Simulation summary

compound & symmetry & system & functional & result \\
\hline
alpha-quartz silicon dioxide & P3$_2$21 & substitutional C impurity at the O site, defect charge 0, C1 point symmetry & PBEsol at r²SCAN's lattice & mean C–Si distance (defect C to 2 Si neighbours) 1.796 Å \\
zinc-blende Si$_{0.5}$Ge$_{0.5}$ & - & C in an interstitial position, an ordered alloy, charge 0, C2v symmetry & PBEsol at r²SCAN's lattice & mean C–Si distance over 2 neighbors of the defect C atom in a 64-site cell with one k-point 1.792 Å \\